We ran DFT-PBEsol on tetragonal BaCu2P2 (P4/nmm, tetragonal) and found that its lowest zone-centre optic mode frequency (negative when imaginary) is 77.47 cm⁻¹.
We ran DFT (r2SCAN) on tetragonal AgAuGa2Se4 (I-4, tetragonal) and found that its mean atomic volume is 24.7 Å^3/atom.
We ran DFT (r2SCAN) on cubic TaCr2Mn (F-43m, cubic) and found that its mean atomic volume is 12.7 Å^3/atom.
We ran vdW-DF2 on cubic MoMn2Al (Fm-3m, cubic) ((001) plane strained biaxially by -4.5%) (remark: without LO-TO splitting) and found that its maximum zone-center phonon frequency (no LO-TO splitting) is 357 cm⁻¹.
We ran DFT-PBEsol on Pb4Mg2S3Se3 (C2/m) and found that its formation energy per atom is -0.77 eV atom⁻¹.
We ran hybrid DFT (HSE06) on Sn2O3 (P21/c) (-2.25% biaxial strain in the (001) plane, other dimensions held) and found that its theoretical band-gap energy is 2.13 eV.
When TiNbGe (P4/nmm) is calculated with hybrid DFT (HSE06), the theoretical band-gap energy is 0.00 eV.
We ran hybrid DFT (HSE06) on PbZn3S2Se2 (Pm) and found that its theoretical direct band gap is 2.644 eV.